Compound	System	Method	Remark	Initial-state Zn 1s binding-energy shift (relative to its element's mean in the defect-free film) [eV]	Initial-state Zn 1s binding-energy shift (relative to the same atom without the defect) [eV]
amorphous In-Zn oxide (In:Zn = 1:3)	Zn atom (bonded to 4 O; 2.37 Å from the defect) (the higher in shift of 2 such) at interstitial H (charge -1; as H on metal; nearest metals Zn at 1.6 Å, Zn at 2.4 Å, Zn at 2.4 Å, Zn at 2.7 Å and Zn at 3.2 Å)	r2SCAN	not checked against measurements; a learned potential made the glass; usually not the lowest form at this charge; includes a lasting rearrangement of the glass; without the cell's charged background, about 0.2 eV higher per unit of positive charge; with the core hole its sign may differ	-0.05	-0.15
amorphous In-Zn-O with In:Zn = 1:1	Zn atom (bonded to 4 O; 3.20 Å from the defect) at an O vacancy (charge 0; the missing O was bonded to 3 In; nearest metals In at 2.0 Å, In at 2.3 Å, In at 2.6 Å, Zn at 3.2 Å and Zn at 3.3 Å)	r2SCAN	not checked against measurements; a learned potential made the glass; it may ionize in a larger cell; with the core hole its sign may differ	0.27	0.05
amorphous mixed oxide of indium, gallium and zinc in the atomic proportions 2:1:3	Zn atom (bonded to 4 O; 3.31 Å from the defect) at an O vacancy holding one H (charge -1; as H on metal; the missing O was bonded to 1 Ga and 3 Zn; nearest metals Ga at 1.8 Å, Zn at 1.9 Å, Zn at 2.5 Å, Zn at 2.9 Å and Zn at 3.3 Å)	r2SCAN	not checked against measurements; a learned potential made the glass; it may ionize in a larger cell; metals trap two of the electrons, and in HSE06 such forms are almost never as stable as charge +1; without the cell's charged background, about 0.2 eV higher per unit of positive charge; with the core hole its sign may differ	-0.24	-0.01
amorphous Ga-Zn-O with Ga:Zn = 1:2	Zn atom (neighbours O at 1.90, 1.90, 1.98 and 2.28 Å; nearest metal Ga at 2.92 Å; 2.72 Å from the defect) at interstitial H (charge +1; as a hydroxyl; nearest metals Ga at 2.4 Å, Zn at 2.5 Å, Zn at 2.5 Å, Zn at 2.7 Å and Zn at 2.7 Å)	r2SCAN	not checked against measurements; a learned potential made the glass; includes a lasting rearrangement of the glass; without the cell's charged background, about 0.2 eV higher per unit of positive charge; with the core hole its sign may differ	-0.16	-0.42